Relaxed structures from a DFT study of these cases:
- trimethylindium adsorbed on a full inhibitor layer of aniline (bound by aniline → C6H6N* + ½ H2; 4.5 per nm²) on bare TiN(100)
- the reaction InMe3 → InMe2* + Me* (InMe3 = trimethylindium) at a full inhibitor layer of aniline (bound by aniline → C6H6N* + ½ H2; 4.5 per nm²) on bare TiN(100)
- the reaction [C6H6N]* + InMe3 → Me* + [C6H6N]InMe2 (InMe3 = trimethylindium) at a full inhibitor layer of aniline (bound by aniline → C6H6N* + ½ H2; 4.5 per nm²) on bare TiN(100)
- trimethylindium adsorbed on a full inhibitor layer of aniline (bound by aniline → C6H6N* + ½ H2; 4.5 per nm²), less one molecule per cell, on bare TiN(100)
- the reaction InMe3 → InMe2* + Me* (InMe3 = trimethylindium) at a full inhibitor layer of aniline (bound by aniline → C6H6N* + ½ H2; 4.5 per nm²), less one molecule per cell, on bare TiN(100)
- the reaction [C6H6N]* + InMe3 → Me* + [C6H6N]InMe2* (InMe3 = trimethylindium) at a full inhibitor layer of aniline (bound by aniline → C6H6N* + ½ H2; 4.5 per nm²), less one molecule per cell, on bare TiN(100)

They can include metastable forms and reference structures, such as a clean host or a free molecule. Learned potentials proposed many of the starting structures, and made any amorphous part.

A slab (C51H57InN88Ti80), relaxed in r2SCAN+rVV10 with the first 80 atoms held:
277
Lattice="13.3585 0 0 0 13.3585 0 0 0 30" pbc="T T F"
N 0 0 6
N 6.679 0 6
Ti 4.676 0.668 6
Ti 11.355 0.668 6
N 2.672 1.336 6
N 9.351 1.336 6
Ti 0.668 2.004 6
Ti 7.347 2.004 6
N 5.343 2.672 6
N 12.023 2.672 6
Ti 3.34 3.34 6
Ti 10.019 3.34 6
N 1.336 4.008 6
N 8.015 4.008 6
Ti 6.011 4.676 6
Ti 12.691 4.676 6
N 4.008 5.343 6
N 10.687 5.343 6
Ti 2.004 6.011 6
Ti 8.683 6.011 6
N 0 6.679 6
N 6.679 6.679 6
Ti 4.676 7.347 6
Ti 11.355 7.347 6
N 2.672 8.015 6
N 9.351 8.015 6
Ti 0.668 8.683 6
Ti 7.347 8.683 6
N 5.343 9.351 6
N 12.023 9.351 6
Ti 3.34 10.019 6
Ti 10.019 10.019 6
N 1.336 10.687 6
N 8.015 10.687 6
Ti 6.011 11.355 6
Ti 12.691 11.355 6
N 4.008 12.023 6
N 10.687 12.023 6
Ti 2.004 12.691 6
Ti 8.683 12.691 6
Ti 0 0 8.112
Ti 6.679 0 8.112
N 4.676 0.668 8.112
N 11.355 0.668 8.112
Ti 2.672 1.336 8.112
Ti 9.351 1.336 8.112
N 0.668 2.004 8.112
N 7.347 2.004 8.112
Ti 5.343 2.672 8.112
Ti 12.023 2.672 8.112
N 3.34 3.34 8.112
N 10.019 3.34 8.112
Ti 1.336 4.008 8.112
Ti 8.015 4.008 8.112
N 6.011 4.676 8.112
N 12.691 4.676 8.112
Ti 4.008 5.343 8.112
Ti 10.687 5.343 8.112
N 2.004 6.011 8.112
N 8.683 6.011 8.112
Ti 0 6.679 8.112
Ti 6.679 6.679 8.112
N 4.676 7.347 8.112
N 11.355 7.347 8.112
Ti 2.672 8.015 8.112
Ti 9.351 8.015 8.112
N 0.668 8.683 8.112
N 7.347 8.683 8.112
Ti 5.343 9.351 8.112
Ti 12.023 9.351 8.112
N 3.34 10.019 8.112
N 10.019 10.019 8.112
Ti 1.336 10.687 8.112
Ti 8.015 10.687 8.112
N 6.011 11.355 8.112
N 12.691 11.355 8.112
Ti 4.008 12.023 8.112
Ti 10.687 12.023 8.112
N 2.004 12.691 8.112
N 8.683 12.691 8.112
Ti 4.702 0.646 10.213
Ti 11.382 0.648 10.219
N 2.68 1.326 10.227
N 9.359 1.326 10.236
Ti 0.673 2.008 10.22
Ti 7.354 2.006 10.222
N 5.342 2.677 10.234
N 12.019 2.676 10.236
Ti 3.318 3.354 10.206
Ti 9.992 3.351 10.216
N 1.342 4.003 10.249
Ti 6.059 4.69 10.226
Ti 12.735 4.684 10.227
N 4.01 5.345 10.242
N 10.688 5.346 10.246
Ti 1.962 6.006 10.216
Ti 8.639 6.003 10.218
Ti 4.702 7.335 10.218
Ti 11.387 7.347 10.231
N 2.671 8.011 10.238
N 9.356 8.008 10.247
Ti 7.348 8.693 10.246
N 5.336 9.359 10.243
Ti 3.307 10.033 10.226
Ti 10.004 10.028 10.232
Ti 12.726 11.346 10.247
Ti 6.054 11.362 10.232
N 4.005 12.021 10.25
N 10.687 12.021 10.25
Ti 1.955 12.679 10.22
Ti 8.638 12.675 10.222
N 6.678 0.007 10.256
N 13.354 0.001 10.261
N 8.019 4.003 10.251
N -0.001 6.685 10.263
N 6.678 6.691 10.262
Ti 0.65 8.689 10.253
N 12.014 9.357 10.269
N 1.333 10.679 10.264
N 8.018 10.679 10.264
Ti 2.675 1.338 12.207
Ti 9.35 1.347 12.22
Ti 5.351 2.668 12.212
Ti 12.037 2.67 12.217
Ti 4 5.344 12.227
Ti 10.675 5.338 12.227
Ti 2.661 8.024 12.223
Ti 9.337 8.016 12.227
Ti 5.347 9.35 12.227
Ti 3.999 12.025 12.24
Ti 10.68 12.025 12.237
N 4.645 0.667 12.312
N 11.323 0.668 12.325
N 0.684 2.018 12.303
N 7.357 2.013 12.311
N 3.378 3.321 12.302
N 10.042 3.331 12.33
N 6.006 4.677 12.339
N 12.691 4.663 12.342
N 2.024 6.009 12.312
N 8.691 6.014 12.325
N 11.329 7.32 12.318
N 4.636 7.352 12.309
Ti 12.022 9.336 12.343
N 3.357 10.012 12.342
N 10.016 10.007 12.314
N 6.002 11.362 12.343
N 2.015 12.7 12.318
N 8.693 12.702 12.309
N 0.669 8.678 12.364
N 7.349 8.7 12.388
N 12.678 11.37 12.375
Ti 6.647 0.012 12.491
Ti 13.329 0.009 12.511
Ti 1.401 3.984 12.513
Ti 8.049 3.998 12.529
Ti 13.348 6.62 12.503
Ti 6.64 6.654 12.512
Ti 1.362 10.691 12.541
Ti 8.045 10.683 12.599
H 11.649 8.239 14.323
H 2.859 1.586 14.398
N 6.584 0.331 14.457
N 13.331 0.391 14.457
H 9.669 1.839 14.464
N 1.643 4.021 14.464
N 8.117 4.042 14.488
N 0.02 6.662 14.509
N 6.445 6.808 14.487
H 2.808 8.479 14.458
N 1.449 10.801 14.512
N 8.211 11.043 14.537
H 8.147 12.063 14.501
H 0.562 1.2 14.635
H 12.093 4.308 14.617
H 5.312 4.369 14.586
H 5.275 11.366 14.634
H 7.071 1.189 14.705
H 10.802 9.823 14.696
H 1.353 4.944 14.781
H 7.735 4.934 14.8
H 0.495 7.519 14.791
H 6.779 7.728 14.761
H 11.78 11.64 14.804
H 1.059 11.69 14.824
C 11.61 9.135 14.941
H 9.571 6.544 14.981
H 12.571 9.618 15.096
C 2.571 1.957 15.38
C 9.265 2.119 15.437
C 2.478 8.801 15.444
C 2.004 3.237 15.526
C 5.302 4.91 15.525
C 5.267 11.955 15.546
C 12.745 0.002 15.636
C 8.5 3.292 15.567
C 12.264 4.77 15.582
C 12.911 6.023 15.629
C 5.851 6.207 15.576
H 8.24 8.575 15.584
C 1.8 10.028 15.585
C 5.927 13.198 15.562
C 11.946 12.212 15.709
C 8.229 10.699 15.868
C 9.577 6.523 16.078
H 3.241 0.152 16.303
C 8.216 9.373 16.315
H 10.238 0.485 16.398
H 9.922 5.544 16.388
H 8.549 6.643 16.419
H 3.33 7.078 16.38
C 2.838 1.143 16.468
C 9.635 1.369 16.541
C 2.824 8.022 16.537
H 8.302 12.737 16.531
H 4.503 3.259 16.616
H 11.396 3.153 16.664
C 11.886 4.115 16.738
C 4.864 4.277 16.678
H 4.29 10.432 16.687
C 4.749 11.412 16.714
C 5.974 0.542 16.782
C 12.964 0.729 16.822
H 6.469 1.509 16.811
H 0.171 1.649 16.777
C 1.802 3.684 16.849
C 5.835 6.861 16.825
In 10.883 8.094 16.797
C 8.249 11.706 16.85
C 8.149 3.679 16.88
C 13.11 6.591 16.912
H 6.169 7.889 16.875
C 1.493 10.435 16.904
C 11.449 11.773 16.926
H 7.576 4.586 17.019
H 1.417 4.684 17.004
H 0.299 7.525 16.991
H 10.837 10.886 16.959
H 0.976 11.378 17.052
C 8.154 9.081 17.679
C 2.592 1.595 17.759
C 9.262 1.757 17.822
C 2.527 8.451 17.827
C 2.086 2.878 17.936
C 4.916 4.917 17.912
C 4.84 12.102 17.919
C 5.449 13.354 17.937
C 12.471 0.277 18.033
C 8.524 2.927 17.978
C 12.109 4.677 17.995
C 5.392 6.222 17.97
H 8.129 8.047 17.999
C 1.858 9.664 17.994
C 12.725 5.916 18.071
C 11.719 12.466 18.101
C 8.177 11.413 18.195
H 2.791 0.95 18.605
C 8.115 10.092 18.628
H 9.564 1.164 18.676
H 2.802 7.843 18.679
H 4.578 4.405 18.805
C 11.361 8.837 18.774
H 12.433 9.031 18.837
H 4.444 11.662 18.827
H 5.521 0.554 18.864
H 12.672 0.853 18.931
H 1.9 3.26 18.934
H 11.802 4.149 18.89
H 5.413 6.759 18.913
H 8.165 12.228 18.91
H 8.23 3.262 18.968
H 12.913 6.382 19.031
H 10.818 9.754 18.987
H 1.614 10.016 18.99
H 11.333 12.107 19.047
H 11.083 8.086 19.516
H 8.06 9.851 19.682

A slab (C43H45N87Ti80), relaxed in r2SCAN+rVV10 with the first 80 atoms held:
255
Lattice="13.3585 0 0 0 13.3585 0 0 0 30" pbc="T T F"
N 0 0 6
N 6.679 0 6
Ti 4.676 0.668 6
Ti 11.355 0.668 6
N 2.672 1.336 6
N 9.351 1.336 6
Ti 0.668 2.004 6
Ti 7.347 2.004 6
N 5.343 2.672 6
N 12.023 2.672 6
Ti 3.34 3.34 6
Ti 10.019 3.34 6
N 1.336 4.008 6
N 8.015 4.008 6
Ti 6.011 4.676 6
Ti 12.691 4.676 6
N 4.008 5.343 6
N 10.687 5.343 6
Ti 2.004 6.011 6
Ti 8.683 6.011 6
N 0 6.679 6
N 6.679 6.679 6
Ti 4.676 7.347 6
Ti 11.355 7.347 6
N 2.672 8.015 6
N 9.351 8.015 6
Ti 0.668 8.683 6
Ti 7.347 8.683 6
N 5.343 9.351 6
N 12.023 9.351 6
Ti 3.34 10.019 6
Ti 10.019 10.019 6
N 1.336 10.687 6
N 8.015 10.687 6
Ti 6.011 11.355 6
Ti 12.691 11.355 6
N 4.008 12.023 6
N 10.687 12.023 6
Ti 2.004 12.691 6
Ti 8.683 12.691 6
Ti 0 0 8.112
Ti 6.679 0 8.112
N 4.676 0.668 8.112
N 11.355 0.668 8.112
Ti 2.672 1.336 8.112
Ti 9.351 1.336 8.112
N 0.668 2.004 8.112
N 7.347 2.004 8.112
Ti 5.343 2.672 8.112
Ti 12.023 2.672 8.112
N 3.34 3.34 8.112
N 10.019 3.34 8.112
Ti 1.336 4.008 8.112
Ti 8.015 4.008 8.112
N 6.011 4.676 8.112
N 12.691 4.676 8.112
Ti 4.008 5.343 8.112
Ti 10.687 5.343 8.112
N 2.004 6.011 8.112
N 8.683 6.011 8.112
Ti 0 6.679 8.112
Ti 6.679 6.679 8.112
N 4.676 7.347 8.112
N 11.355 7.347 8.112
Ti 2.672 8.015 8.112
Ti 9.351 8.015 8.112
N 0.668 8.683 8.112
N 7.347 8.683 8.112
Ti 5.343 9.351 8.112
Ti 12.023 9.351 8.112
N 3.34 10.019 8.112
N 10.019 10.019 8.112
Ti 1.336 10.687 8.112
Ti 8.015 10.687 8.112
N 6.011 11.355 8.112
N 12.691 11.355 8.112
Ti 4.008 12.023 8.112
Ti 10.687 12.023 8.112
N 2.004 12.691 8.112
N 8.683 12.691 8.112
Ti 4.706 0.644 10.22
Ti 11.387 0.65 10.223
N 2.681 1.334 10.233
N 9.358 1.326 10.242
Ti 0.669 2.006 10.223
Ti 7.352 2.007 10.233
N 5.339 2.675 10.241
N 12.017 2.678 10.241
Ti 3.312 3.349 10.22
Ti 9.991 3.347 10.224
Ti 6.055 4.685 10.226
Ti 12.734 4.688 10.23
N 4.009 5.341 10.249
Ti 1.967 6.004 10.218
Ti 8.644 5.998 10.218
Ti 4.703 7.328 10.214
Ti 11.388 7.359 10.222
N 2.67 8.014 10.246
N 9.357 8.007 10.239
Ti 0.627 8.669 10.227
Ti 7.348 8.696 10.228
N 5.343 9.355 10.237
N 12.018 9.356 10.242
Ti 3.342 10.03 10.238
Ti 10.029 10.022 10.226
N 1.335 10.681 10.246
Ti 12.695 11.348 10.239
Ti 6.048 11.368 10.225
N 4.004 12.024 10.248
N 10.679 12.025 10.247
Ti 1.961 12.709 10.221
Ti 8.641 12.676 10.228
N 6.681 0.006 10.259
N 13.355 0 10.258
N 1.34 4.002 10.252
N 8.019 4.001 10.253
N 10.689 5.348 10.251
N 6.68 6.687 10.254
N 13.356 6.679 10.26
N 8.024 10.681 10.254
Ti 2.668 1.328 12.222
Ti 9.342 1.345 12.231
Ti 5.353 2.664 12.223
Ti 12.032 2.665 12.225
Ti 4.002 5.346 12.24
Ti 10.678 5.336 12.235
Ti 2.676 8.027 12.221
Ti 9.347 8.018 12.22
Ti 5.343 9.346 12.225
Ti 1.339 10.704 12.242
Ti 3.998 12.018 12.247
Ti 10.688 12.025 12.243
N 4.65 0.667 12.327
N 11.327 0.667 12.329
N 0.678 2.008 12.309
N 7.349 2.006 12.341
N 3.367 3.327 12.329
N 10.038 3.331 12.343
N 6.002 4.678 12.331
N 12.686 4.67 12.338
N 2.026 6.014 12.315
N 8.696 6.019 12.322
N 4.641 7.348 12.315
N 11.334 7.333 12.324
N 7.356 8.69 12.32
N 10.024 10.012 12.307
N 6.01 11.355 12.323
N 8.691 12.692 12.338
N 0.679 8.688 12.355
N 3.34 10.016 12.396
N 12.695 11.369 12.364
N 2.01 12.688 12.352
Ti 1.38 3.989 12.529
Ti 8.043 4.01 12.529
Ti 13.349 6.643 12.508
Ti 6.655 6.672 12.493
Ti 12.029 9.337 12.506
Ti 6.652 13.346 12.515
Ti 13.334 0.021 12.578
Ti 8.04 10.674 12.554
N 6.534 6.905 14.445
H 4.946 11.331 14.393
N 6.56 0.112 14.503
N 13.278 0.402 14.5
H 2.873 1.748 14.479
H 9.44 1.836 14.509
N 1.455 4.031 14.48
N 8.058 4.129 14.488
N 0.02 6.699 14.505
H 9.301 8.298 14.518
N 8.075 10.686 14.514
H 11.836 4.51 14.624
C 11.897 9.32 14.615
H 0.538 1.181 14.715
H 5.311 4.551 14.711
H 7.052 7.738 14.718
H 11.7 11.68 14.747
H 1.075 4.937 14.762
H 7.68 5.036 14.767
H 0.517 7.546 14.77
H 7.728 11.599 14.813
H 7.153 0.862 14.856
H 11.692 8.305 14.941
H 11.063 9.93 14.951
H 12.806 9.677 15.111
C 4.987 11.815 15.364
C 2.509 2.073 15.453
C 9.029 2.135 15.473
C 5.129 5.243 15.528
C 5.731 6.514 15.493
C 8.927 8.622 15.487
C 5.834 12.93 15.538
C 12.61 0.026 15.645
C 1.804 3.284 15.571
C 8.335 3.355 15.58
C 11.914 5.056 15.559
C 12.705 6.22 15.608
C 8.309 9.878 15.603
C 11.795 12.249 15.662
H 3.697 10.365 16.265
H 3.342 0.363 16.418
H 9.662 6.855 16.446
C 4.325 11.233 16.438
H 9.86 0.433 16.457
C 2.83 1.303 16.559
C 9.318 1.36 16.584
C 5.556 7.361 16.606
C 9.167 7.811 16.584
H 6.014 8.345 16.594
H 10.774 3.615 16.652
H 4.083 3.8 16.701
C 11.332 4.54 16.709
C 4.458 4.813 16.663
C 5.956 0.085 16.848
C 12.758 0.748 16.843
H 13.337 1.662 16.842
H 10.645 10.875 16.839
C 11.233 11.786 16.844
C 1.475 3.705 16.878
C 7.957 3.765 16.878
C 12.832 6.865 16.857
H 0.06 7.776 16.916
C 7.946 10.288 16.904
H 6.583 0.954 17.012
H 0.95 4.644 17.008
H 7.434 4.709 16.995
H 7.475 11.256 17.035
C 4.849 6.933 17.716
C 4.484 11.735 17.725
C 2.499 1.738 17.837
C 4.305 5.651 17.761
C 8.932 1.779 17.852
C 11.48 5.182 17.933
C 8.797 8.233 17.855
C 5.307 12.845 17.914
C 12.185 0.291 18.017
C 1.827 2.95 17.983
C 8.253 2.989 17.985
C 12.227 6.356 17.993
C 8.191 9.48 18.001
C 11.435 12.475 18.035
H 3.777 5.303 18.64
H 4.739 7.603 18.562
H 3.975 11.274 18.561
H 2.752 1.133 18.699
H 9.166 1.171 18.717
H 8.985 7.601 18.714
H 11.018 4.77 18.823
H 12.328 0.862 18.928
H 12.345 6.881 18.935
H 5.435 13.262 18.907
H 1.559 3.309 18.971
H 7.95 3.337 18.966
H 7.899 9.829 18.986
H 11.003 12.107 18.958

A molecule (C8H12InN), relaxed in r2SCAN+rVV10:
22
C8H12InN
N 0.252 0.563 0.828
C 0.6 -0.733 0.501
C 1.353 -1.526 1.384
C 1.703 -2.827 1.057
C 1.317 -3.385 -0.156
C 0.571 -2.61 -1.039
C 0.217 -1.308 -0.722
H 0.62 0.83 1.731
H 1.662 -1.105 2.336
H 2.285 -3.411 1.761
H 1.591 -4.401 -0.41
H 0.26 -3.024 -1.991
H -0.361 -0.723 -1.427
In -0.894 2.002 -0.112
C -1.784 1.511 -2.002
H -1.003 1.277 -2.725
H -2.382 2.338 -2.38
H -2.419 0.632 -1.887
C -0.897 3.744 1.148
H -1.917 4.04 1.394
H -0.357 3.536 2.071
H -0.417 4.581 0.641

A slab (C45H51InN87Ti80), relaxed in r2SCAN+rVV10 with the first 80 atoms held:
264
Lattice="13.3585 0 0 0 13.3585 0 0 0 30" pbc="T T F"
N 0 0 6
N 6.679 0 6
Ti 4.676 0.668 6
Ti 11.355 0.668 6
N 2.672 1.336 6
N 9.351 1.336 6
Ti 0.668 2.004 6
Ti 7.347 2.004 6
N 5.343 2.672 6
N 12.023 2.672 6
Ti 3.34 3.34 6
Ti 10.019 3.34 6
N 1.336 4.008 6
N 8.015 4.008 6
Ti 6.011 4.676 6
Ti 12.691 4.676 6
N 4.008 5.343 6
N 10.687 5.343 6
Ti 2.004 6.011 6
Ti 8.683 6.011 6
N 0 6.679 6
N 6.679 6.679 6
Ti 4.676 7.347 6
Ti 11.355 7.347 6
N 2.672 8.015 6
N 9.351 8.015 6
Ti 0.668 8.683 6
Ti 7.347 8.683 6
N 5.343 9.351 6
N 12.023 9.351 6
Ti 3.34 10.019 6
Ti 10.019 10.019 6
N 1.336 10.687 6
N 8.015 10.687 6
Ti 6.011 11.355 6
Ti 12.691 11.355 6
N 4.008 12.023 6
N 10.687 12.023 6
Ti 2.004 12.691 6
Ti 8.683 12.691 6
Ti 0 0 8.112
Ti 6.679 0 8.112
N 4.676 0.668 8.112
N 11.355 0.668 8.112
Ti 2.672 1.336 8.112
Ti 9.351 1.336 8.112
N 0.668 2.004 8.112
N 7.347 2.004 8.112
Ti 5.343 2.672 8.112
Ti 12.023 2.672 8.112
N 3.34 3.34 8.112
N 10.019 3.34 8.112
Ti 1.336 4.008 8.112
Ti 8.015 4.008 8.112
N 6.011 4.676 8.112
N 12.691 4.676 8.112
Ti 4.008 5.343 8.112
Ti 10.687 5.343 8.112
N 2.004 6.011 8.112
N 8.683 6.011 8.112
Ti 0 6.679 8.112
Ti 6.679 6.679 8.112
N 4.676 7.347 8.112
N 11.355 7.347 8.112
Ti 2.672 8.015 8.112
Ti 9.351 8.015 8.112
N 0.668 8.683 8.112
N 7.347 8.683 8.112
Ti 5.343 9.351 8.112
Ti 12.023 9.351 8.112
N 3.34 10.019 8.112
N 10.019 10.019 8.112
Ti 1.336 10.687 8.112
Ti 8.015 10.687 8.112
N 6.011 11.355 8.112
N 12.691 11.355 8.112
Ti 4.008 12.023 8.112
Ti 10.687 12.023 8.112
N 2.004 12.691 8.112
N 8.683 12.691 8.112
N 13.356 0.004 10.241
Ti 4.694 0.655 10.223
Ti 11.354 0.663 10.229
N 2.676 1.33 10.238
N 9.352 1.331 10.236
Ti 0.682 2.034 10.219
Ti 7.354 2.001 10.233
N 5.34 2.678 10.241
N 12.017 2.68 10.242
Ti 3.314 3.347 10.225
Ti 9.99 3.357 10.223
Ti 6.056 4.689 10.231
Ti 12.726 4.69 10.229
N 4.007 5.343 10.247
Ti 1.958 6 10.223
Ti 8.64 6.002 10.225
Ti 4.704 7.329 10.218
Ti 11.388 7.347 10.236
N 2.675 8.007 10.238
N 9.359 8.007 10.241
Ti 0.658 8.685 10.247
Ti 7.351 8.683 10.232
N 5.34 9.357 10.24
Ti 3.316 10.031 10.218
Ti 10.003 10.029 10.221
Ti 12.722 11.323 10.228
Ti 6.049 11.369 10.231
N 4.012 12.022 10.244
N 10.687 12.023 10.239
Ti 1.987 12.682 10.225
Ti 8.64 12.679 10.218
N 6.675 0.007 10.258
N 1.338 4.009 10.255
N 8.017 4.001 10.258
N 10.686 5.349 10.252
N 6.679 6.686 10.261
N 13.357 6.686 10.266
N 12.016 9.349 10.253
N 1.339 10.681 10.258
N 8.017 10.68 10.254
Ti 9.354 1.338 12.227
Ti 5.35 2.66 12.219
Ti 12.031 2.661 12.226
Ti 3.999 5.347 12.238
Ti 10.676 5.345 12.243
Ti 2.667 8.022 12.218
Ti 9.348 8.019 12.223
Ti 5.351 9.345 12.221
Ti 3.998 12.03 12.238
Ti 10.687 12.033 12.221
Ti 13.338 13.354 12.238
N 4.647 0.67 12.327
Ti 2.65 1.339 12.251
N 0.658 1.993 12.332
N 7.348 2.001 12.331
N 3.364 3.338 12.33
N 10.035 3.334 12.348
N 6.003 4.677 12.334
N 12.682 4.674 12.335
N 2.019 6.012 12.338
N 8.691 6.016 12.338
N 4.646 7.348 12.323
N 11.33 7.341 12.346
N 7.351 8.689 12.338
Ti 12.037 9.358 12.312
N 3.368 10.006 12.324
N 10.023 10.014 12.297
N 6.008 11.356 12.343
N 12.683 11.37 12.34
N 2.002 12.708 12.336
N 8.696 12.697 12.322
N 11.348 0.671 12.368
N 0.681 8.688 12.357
Ti 1.366 3.99 12.515
Ti 8.04 3.996 12.532
Ti 6.646 6.671 12.511
Ti 13.335 6.653 12.532
Ti 1.385 10.701 12.475
Ti 8.049 10.682 12.522
Ti 6.655 13.344 12.516
H 3.126 1.84 14.329
H 12.847 9.758 14.45
H 11.034 10.045 14.381
N 6.581 0.162 14.49
H 9.444 1.737 14.549
N 1.38 3.885 14.485
N 8.017 4.024 14.504
H 4.93 4.677 14.517
N 13.302 6.727 14.513
N 6.523 6.84 14.494
H 9.116 8.247 14.492
H 2.675 8.437 14.492
N 8.186 10.771 14.498
N 1.587 10.893 14.476
H 11.674 4.587 14.573
H 5.379 11.131 14.647
H 7.05 1.023 14.766
H 7.592 4.906 14.794
H 0.546 7.489 14.82
H 7.099 7.616 14.814
H 7.88 11.699 14.789
H 1.361 11.837 14.775
H 0.918 4.694 14.897
C 11.878 9.639 14.942
H 11.462 13.203 14.89
H 13.223 13.091 15.032
C 2.417 1.787 15.159
H 11.682 8.621 15.254
C 1.574 2.895 15.407
C 9.024 2.044 15.506
C 11.758 5.124 15.514
C 4.972 5.221 15.458
C 8.959 8.679 15.479
C 2.373 8.816 15.465
C 8.296 3.247 15.595
C 12.599 6.251 15.593
C 5.791 6.365 15.556
C 8.486 10 15.59
C 1.832 10.115 15.564
C 5.35 11.707 15.565
C 5.951 12.981 15.591
C 12.283 13.054 15.599
H 3.269 13.318 15.889
C 2.588 0.777 16.1
H 12.293 0.54 16.289
H 9.644 6.896 16.442
H 3.041 7.047 16.449
H 9.872 0.361 16.518
H 3.738 3.796 16.471
C 9.313 1.282 16.63
H 10.557 3.707 16.567
C 11.146 4.608 16.65
C 4.335 4.694 16.575
C 9.272 7.905 16.584
C 2.622 8.037 16.579
In 12.073 11.087 16.569
C 0.961 2.956 16.678
H 4.409 10.145 16.683
C 4.824 11.146 16.721
C 5.937 0.326 16.812
H 6.364 1.322 16.847
C 5.888 6.981 16.825
C 7.886 3.646 16.889
H 0.34 3.812 16.915
C 12.735 6.864 16.86
H 13.357 7.747 16.947
H 6.495 7.875 16.927
C 8.335 10.504 16.903
C 1.554 10.579 16.874
H 7.334 4.574 16.996
H 7.952 11.512 17.034
H 1.269 11.622 16.999
C 1.942 0.844 17.328
C 1.145 1.952 17.611
C 4.476 5.292 17.822
C 8.909 1.699 17.892
C 11.313 5.21 17.891
C 5.257 6.442 17.932
C 9.107 8.42 17.865
C 2.336 8.514 17.858
C 4.844 11.842 17.924
C 8.198 2.894 18.006
C 12.11 6.349 17.981
C 8.633 9.722 18.008
C 1.803 9.79 17.991
C 5.397 13.12 17.955
H 2.107 0.074 18.071
H 0.66 2.038 18.577
H 3.985 4.868 18.689
H 9.346 7.814 18.73
H 2.527 7.894 18.725
C 11.831 10.88 18.702
H 9.139 1.103 18.767
H 10.831 4.793 18.767
H 4.435 11.392 18.821
H 5.406 0.33 18.878
H 12.248 6.846 18.935
H 5.37 6.934 18.891
H 7.874 3.242 18.981
H 11.826 9.829 18.989
H 8.493 10.14 18.999
H 1.587 10.189 18.976
H 10.889 11.335 19.007
H 12.649 11.396 19.207
